DFT results

MoNbSe2Te2 (P-6m2, hexagonal), point defect In(Mo), 1 in 4 / rev-vdW-DF2 / substitution energy E_sub: 2.37 eV
SnPb2SeTe2 (P-3m1, trigonal), (10-10) surface, 15.7 Å film / HSE06 hybrid DFT / VBM depth below vacuum: 4.71 eV
palladium diselenide (Pa-3, cubic), (001) surface, 6.3 Å film / DFT (PBE) / average nearest-neighbour interatomic distance: 2.489 Å / geometric slab thickness excluding atomic radii: 4.842 Å / closest atom–atom distance: 2.458 Å
Zn3Mg3Hg2S4Se4 (P1, triclinic) / DFT (PBE) / formation energy per atom: -0.80 eV per atom
PtMoS3Se (Pm, monoclinic), free-standing 2D crystal, 3 layers / rVV10 / average nearest-neighbour interatomic distance: 2.427 Å / distance between the outermost atomic planes: 16.41 Å / mean interlayer distance: 6.291 Å
ordered W0.5Mo0.5O3 (Pmn2_1, orthorhombic), free-standing 2D crystal, 1 layer / r²SCAN+rVV10 (remark: doubtful) / conduction band minimum below the vacuum level: 7.00 eV
ordered RbCl0.5Br0.5 (P4/mmm, tetragonal), (110) surface, 8.7 Å film / r2SCAN meta-GGA / conduction band minimum below the vacuum level: 1.03 eV
NbW (Cmmm, orthorhombic), (010) surface, 13.7 Å film / r2SCAN meta-GGA / work function φ: 4.66 eV